First-principles data

We ran PET-OMat-S (machine-learned potential) on In$_2$Al$_4$NP$_5$ (space group No. 8) and found that its lowest optical phonon at the zone centre (negative if imaginary) is 54.16 cm⁻¹.

When GaAlNP (space group No. 160) is calculated with WC, the lowest optical phonon at the zone centre (negative if imaginary) is 116.8 cm⁻¹.

When ordered In$_{0.8}$Al$_{0.2}$P$_{0.2}$As$_{0.8}$ (space group No. 8) is calculated with PET-OMAD-S (machine-learned potential), the lowest optical phonon at the zone centre (negative if imaginary) is 46.15 cm⁻¹.

We ran SevenNet-l3i5+D3(BJ) (machine-learned potential) on YInO3 (space group R32) and found that its lowest optical phonon at the zone centre (negative if imaginary) is 129.0 cm⁻¹.

We ran DFT (PBE) on BaLaGaO$_4$ (space group No. 107) (+1.5% uniaxial strain along [001]) and found that its lowest optical phonon at the zone centre (negative if imaginary) is 71.90 cm⁻¹, its mean electronic relative permittivity is 4.773, its long-wavelength refractive index (mean over directions) is 2.185 and its birefringence (extraordinary less ordinary index) is 0.093.

When Sr$_2$HfSnO$_6$ (space group No. 12) is calculated with DFT (PBE), the lowest optical phonon at the zone centre (negative if imaginary) is 69.82 cm⁻¹.

When ordered Ge$_{0.5}$Si$_{0.5}$O$_2$ (space group No. 65) (+1% biaxial strain in the (001) plane) is calculated with DFT (PBEsol), the lowest optical phonon at the zone centre (negative if imaginary) is 178.7 cm⁻¹.

When Li$_3$Cu$_5$O$_4$ (space group No. 5) is calculated with MACE-MPA-0 (machine-learned potential), the lowest optical phonon at the zone centre (negative if imaginary) is 67.17 cm⁻¹.